Crystal, Case, Method, Remark, "B 1s binding energy (referenced to the vacuum level of the adsorbate-free surface, calibrated to one measured line) [eV]"
"monoclinic HfO2(001) after amination, with bridge-bonded NH2 at 3.8 nm⁻² and bridge-bonded OH at 3.8 nm⁻²", "B atom (bonded to 3 F, and to O of the surface) of intact adsorbed BF3, at a coverage of 0.95/nm²", PBEsol ΔSCF on r2SCAN+rVV10 geometries, "its lab check passed, but had no case like this; the surface is metastable, as it has a lower form", 198.41